{"compound": "oxygen-vacancy–nitrogen complex near the amorphous HfO₂/amorphous SiO₂ interface (model no. 2)", "system": "0.3 Å into the a-HfO₂ from interface 1", "method": "HISS", "remark": "one site in one model; a metastable level in HSE06; the same calculation in HSE06 missed its lab check", "E(+2/+1) − EV, with EV of amorphous HfO₂ [eV]": 1.67}